When Mg on Ga's site at the Ga core of the 90° Shockley partial in GaAs in F-43m (Burgers vector 1/6⟨112⟩, line along ⟨110⟩, glide plane (111), core structure: glide set, with the double-period reconstruction, one defect per 16.0 Å of line) is calculated with HSE06 on r2SCAN geometries (remark: the same calculation in r2SCAN missed its lab check in Si; includes the potential of a charged line, which depends on the cell), the binding energy to the dislocation (positive if they attract, Fermi level 0.45 eV above the valence band) is 0.81 eV and the binding energy to the dislocation (positive if they attract, Fermi level 1.19 eV above the valence band) is 0.22 eV.

When tungsten on the ruthenium site at the prism-plane a-type edge dislocation in Ru in P63/mmc (b = 1/3⟨11-20⟩, line direction [0001], slip plane (1-100), one defect per 8.5 Å of dislocation line) is calculated with DFT (PBEsol) (remark: the same calculation in r2SCAN missed its lab check in other metals), the binding energy to the dislocation (positive if they attract) is 0.45 eV.

When B dopant on the C sublattice at the Si core of the 90° Shockley partial on the basal plane in SiC in P63mc (4H polytype, Burgers vector 1/3⟨1-100⟩, line along ⟨11-20⟩, glide plane (0001), core structure: glide set, with the double-period reconstruction, one defect per 12.3 Å of line) is calculated with DFT (r2SCAN) (remark: this method missed its lab check in Si), the binding energy to the dislocation (positive if they attract, Fermi level 0.48 eV above the valence band) is 2.19 eV and the binding energy to the dislocation (positive if they attract, Fermi level 2.4 eV above the valence band) is 0.94 eV.

We ran HSE06 on r2SCAN geometries on substitutional In on the Si site at the interstitial-type Frank partial dislocation in Si in Fd-3m (Burgers vector 1/3⟨111⟩, line along ⟨110⟩, fault plane (111), core structure: 5/7 ring, with every atom fourfold, one defect per 15.4 Å of line) (remark: the same calculation in r2SCAN missed its lab check) and found that its binding energy to the dislocation (positive if they attract, Fermi level 0.19 eV above the valence band) is 1.74 eV and its binding energy to the dislocation (positive if they attract, Fermi level 0.8 eV above the valence band) is 1.03 eV.

When O_i at the P-terminated core of the Lomer dislocation in GaP in F-43m (Burgers vector 1/2⟨110⟩, line along ⟨110⟩, glide plane (001), core structure: 5/7 ring, one defect per 15.4 Å of line) is calculated with dielectric-dependent r2SCAN hybrid on r2SCAN geometries (remark: the same calculation in r2SCAN missed its lab check in Si; the crystal between the cell's cores is strongly sheared), the binding energy to the dislocation (positive if they attract, charge 0) is 1.38 eV.

When Ge-site Ga impurity at the 30-degree Shockley partial dislocation in Ge in Fd-3m (Burgers vector 1/6⟨112⟩, line along ⟨110⟩, glide plane (111), core structure: glide set, with its core atoms paired along the line, one defect per 16.1 Å of line) is calculated with DFT (r2SCAN) (remark: this method missed its lab check in Si), the binding energy to the dislocation (positive if they attract, Fermi level 0.09 eV above the valence band) is 0.16 eV and the binding energy to the dislocation (positive if they attract, Fermi level 0.23 eV above the valence band) is 0.16 eV.

When Au on Mo's site at the 1/2⟨111⟩ screw dislocation in Mo in Im-3m (Burgers vector 1/2⟨111⟩, line along ⟨111⟩, one defect per 8.1 Å of line) is calculated with DFT (PBEsol) (remark: the same calculation in r2SCAN missed its lab check in other metals), the binding energy to the dislocation (positive if they attract) is 1.05 eV.

When substitutional Ti on the Pt site at the 1/2⟨110⟩ 60° dislocation in Pt in Fm-3m (b = 1/2⟨110⟩, line direction ⟨110⟩, slip plane (111), defect spacing of 8.3 Å along the line) is calculated with RPBE on PBEsol geometries (remark: the same calculation in r2SCAN missed its lab check in other metals; only the best place tried, as it's hardly bound or is repelled), the binding energy to the dislocation (positive if they attract) is -0.02 eV.